ZrHF3 adsorbed on Al-terminated D023-ZrAl3(110) by rev-vdW-DF2 → nearest-neighbour distance from adsorbate Zr to surface Zr 2.90 angstrom, nearest-neighbour Zr_ads–Al_surf distance 2.94 angstrom, nearest-neighbour F_ads–Al_surf distance 1.89 angstrom, nearest-neighbour H_ads–Al_surf distance 1.76 angstrom, longest Zr-F bond length in the adsorbate 2.15 angstrom, d_Zr–H of the adsorbed species 2.02 angstrom